First-principles data

HLE16 predicts that neutral V(Ni) in NiZrF6 [R-3] (32-atom simulation cell) (remark: doubtful) has a cell spin magnetic moment of 8.003 Bohr magnetons and a maximum local spin moment of 1.849 Bohr magnetons.